Within r2SCAN, the 12 non-hydroxyl O atoms (those within 4 Å of the defect) at interstitial H (charge +1; as a hydroxyl; nearest metals Zn at 2.5 Å, Zn at 2.5 Å, In at 2.6 Å, In at 2.8 Å and In at 3.1 Å) in amorphous-phase InGaZnO4 (remark: not checked against measurements; a learned potential made the glass; includes a lasting rearrangement of the glass; without the cell's charged background, about 0.2 eV higher per unit of positive charge) is found to have an average initial-state O 1s BE shift vs. the same atoms in the defect-free cell of 0.16 eV.